reaction SiN(CH3)2* → N(CH3)2* + Si* on Si-terminated TiSi(210) (axes b < c < a) / r2SCAN+rVV10//rev-vdW-DF2 (remark: the same calculation in rev-vdW-DF2 missed its lab check) / activation energy from the adsorbed reactant: 0.96 eV